AlGaNP in P4̄m2, No. 115 / r2SCAN meta-GGA / density of electronic states g(E) within roughly 0.2 eV on either side of the Fermi level 0.060 states/eV per atom
Ta₂ZrCN₂ in I4mm, No. 107 / r2SCAN meta-GGA / density of electronic states g(E) within roughly 0.2 eV on either side of the Fermi level 0.280 states/eV per atom / direction-averaged Drude plasma frequency 7.665 eV / intraband plasma energy for polarisation parallel to the basal plane 9.259 eV / ωp ∥ c 2.188 eV / ρ × λ (directional average) 8.348 10⁻¹⁶ Ω m² / ab-plane ρ × λ 5.771 10⁻¹⁶ Ω m²
InPd₂Au in P4/mmm, No. 123 / HSE06 hybrid DFT / density of electronic states g(E) within roughly 0.2 eV on either side of the Fermi level 0.170 states/eV per atom / average Fermi velocity 7.048 10⁵ m/s
Zr₂N in I4₁/amd, No. 141, biaxial ε∥ = +4.5%, (001) plane / mBEEF / density of electronic states g(E) within roughly 0.2 eV on either side of the Fermi level 0.567 states/eV per atom / strain energy Es 60.09 meV per atom / direction-averaged in-plane stress σip (positive for tension) 11.69 GPa
Zn₄ScEu in Pmmm, No. 47 / r2SCAN meta-GGA / density of electronic states g(E) within roughly 0.2 eV on either side of the Fermi level 0.776 states/eV per atom / spin polarisation in the vicinity of the Fermi level 38.73 % / VRH shear modulus G 33.83 GPa / modulus of elasticity (Hill average) 85.38 GPa / maximum atom-resolved spin moment 6.843 Bohr magnetons / polycrystalline Poisson's ratio ν (Hill average) 0.262
Ga₂Co₂LaB in P4/mmm, No. 123 / DFT-LDA / density of electronic states g(E) within roughly 0.2 eV on either side of the Fermi level 0.690 states/eV per atom / spin polarisation in the vicinity of the Fermi level 7.72 % / maximum atom-resolved spin moment 0.603 Bohr magnetons
Cu₃Mg in I4/mmm, No. 139 / r2SCAN meta-GGA / density of electronic states g(E) within roughly 0.2 eV on either side of the Fermi level 0.287 states/eV per atom / average Fermi velocity 11.16 10⁵ m/s / direction-averaged Drude plasma frequency 8.643 eV / intraband plasma energy for polarisation parallel to the basal plane 8.514 eV / ωp ∥ c 8.897 eV / ρ × λ (directional average) 7.461 10⁻¹⁶ Ω m²
RhRuMnHf in F4̄3m, No. 216 / DFT (PBEsol) / density of electronic states g(E) within roughly 0.2 eV on either side of the Fermi level 0.692 states/eV per atom / average Fermi velocity 2.392 10⁵ m/s / spin polarisation in the vicinity of the Fermi level 70.03 % / VRH shear modulus G 81.03 GPa / modulus of elasticity (Hill average) 214.5 GPa / elastic stiffness constant C11 287.5 GPa
Al₄CuAg₃ in P4/mmm, No. 123, at the lattice parameters of Ru₃CuAl₄ / DFT-LDA / density of electronic states g(E) within roughly 0.2 eV on either side of the Fermi level 0.307 states/eV per atom
IrMo in P4/mmm, No. 123 / optB88-vdW / density of electronic states g(E) within roughly 0.2 eV on either side of the Fermi level 0.548 states/eV per atom / average Fermi velocity 7.182 10⁵ m/s
Ca2YMg3 in P4/mmm / revTPSS / density of electronic states g(E) within roughly 0.2 eV on either side of the Fermi level 1.043 states/eV per atom
Ti3Sb in Pm-3n / OFR2 / density of electronic states g(E) within roughly 0.2 eV on either side of the Fermi level 1.645 states/eV per atom
CuC2N2Te2 in P-1 / LDA+U / density of electronic states g(E) within roughly 0.2 eV on either side of the Fermi level 0.101 states/eV per atom
Co₃ScB₂ in P6/mmm, No. 191, +3% uniaxial deformation along [112̄0], cell otherwise fixed / DFT (PBEsol) / density of electronic states g(E) within roughly 0.2 eV on either side of the Fermi level 0.529 states/eV per atom / strain energy Es 11.25 meV per atom / σ_uniaxial (tensile > 0) 11.48 GPa
Pt₂NiNb in Pmmn, No. 59 / N12 / density of electronic states g(E) within roughly 0.2 eV on either side of the Fermi level 0.504 states/eV per atom
ZnGeAs2 in R3m / PBEsol+D3(BJ) / density of electronic states g(E) within roughly 0.2 eV on either side of the Fermi level 0.149 states/eV per atom
RuNb₅ in P4/mmm, No. 123, -0.8% uniaxial deformation along [100] / HSE06 hybrid DFT / density of electronic states g(E) within roughly 0.2 eV on either side of the Fermi level 0.662 states/eV per atom / strain energy Es 0.713 meV per atom / σ_uniaxial (tensile > 0) -1.354 GPa
WTiP₂ in P3̄m1, No. 164 / SOGGA / density of electronic states g(E) within roughly 0.2 eV on either side of the Fermi level 0.388 states/eV per atom / average Fermi velocity 3.257 10⁵ m/s
W₃Ge in P4/mmm, No. 123 / r²SCAN+SOC / density of electronic states g(E) within roughly 0.2 eV on either side of the Fermi level 0.692 states/eV per atom / average Fermi velocity 4.577 10⁵ m/s
NiIrW₂ in P4/mmm, No. 123 / HSE06 hybrid DFT / density of electronic states g(E) within roughly 0.2 eV on either side of the Fermi level 0.403 states/eV per atom / average Fermi velocity 5.892 10⁵ m/s / VRH shear modulus G 156.6 GPa / modulus of elasticity (Hill average) 405.3 GPa / elastic stiffness constant C11 443.1 GPa / elastic stiffness constant C12 310.3 GPa
Al₂GaLa₂Ge in P6̄m2, No. 187, biaxial ε∥ = +0.5%, (0001) plane / DFT (PBEsol) / density of electronic states g(E) within roughly 0.2 eV on either side of the Fermi level 0.446 states/eV per atom / strain energy Es 0.633 meV per atom / direction-averaged in-plane stress σip (positive for tension) 0.870 GPa
ordered Ge₀.₅Si₀.₅HfSb in P4̄m2, No. 115, at the lattice parameters of GeNb₂SiSb₂ / optB86b-vdW / density of electronic states g(E) within roughly 0.2 eV on either side of the Fermi level 0.310 states/eV per atom
ordered Ba₀.₅Sr₀.₅Mg₂InGa in Amm2, No. 38 / r2SCAN meta-GGA / density of electronic states g(E) within roughly 0.2 eV on either side of the Fermi level 0.490 states/eV per atom
AlCo₃Nb₂ in Cmmm, No. 65 / r2SCAN meta-GGA / density of electronic states g(E) within roughly 0.2 eV on either side of the Fermi level 0.926 states/eV per atom